| Crystal | System | Functional | Remark | Arrhenius parameter E_a for the rate constant from the adsorbed state at 250 °C [eV] | lg(k/s⁻¹) for the reaction starting from the adsorbed state, 250 °C | log10 of the backward rate constant (s⁻¹) at 250 °C | Decadic logarithm of the reaction probability per incident molecule at 250 °C |
|---|---|---|---|---|---|---|---|
| amorphous SiO2 with 4.1 OH per nm² | reaction O-H* + HfCl4 → O-HfCl3* + HCl at a full inhibitor layer of trimethoxy(phenyl)silane (bound by SiPh(OMe)3 + H* → SiC8H11O2* + CH4O; 2.1 per nm²), 1.45 nm² cell, gas at 10 Pa | transition-state theory on rev-vdW-DF2//r2SCAN+rVV10 | not checked against measurements; one patch of a glass that a learned potential made; the slab has a lower form; with estimated vibrations | 0.61 | 7.3 | 10.5 | -1.3 |